Simulation summary

formula; case; functional; remark; result
amorphous HfO2 bearing 6.7 fluorine atoms per square nanometer; "surface Hf atom (bonded to 3 O and 3 F, and to Cl of the adsorbate; 2.7 Å below the adsorbate-free surface's top heavy atom) beside intact adsorbed TaCl5, adsorption density 0.84 nm⁻²"; r²SCAN ΔSCF on r²SCAN+rVV10 geometries; "its lab check passed, but had no case like this; one small patch, and a learned potential made the glass; the surface is metastable, as it has a lower form; less sure for a transition metal in a compound"; "hafnium 4f7/2 core-electron binding energy shift (ΔCEBE) from the same level in the substrate 0.74 eV; initial-state contribution to the Hf 4f7/2 core-level shift relative to the substrate peak 0.61 eV; screening component of the substrate-referenced hafnium 4f7/2 binding-energy shift 0.13 eV"
amorphous Al2O3 with a surface OH density of 7.2 nm⁻²; "Hf atom (in a molecule with no bond to the surface; bonded to 12 C) of intact adsorbed HfCp2Me2, adsorption density 0.90 nm⁻²"; HSE06 ΔSCF on r²SCAN+rVV10 geometries; "not checked against measurements; one small patch, and a learned potential made the glass; the surface is metastable, as it has a lower form; less sure for a transition metal in a compound"; core-level Hf 4f7/2 binding-energy shift (relative to Hf bonded to 12 C in gaseous HfCp2Me2) -0.64 eV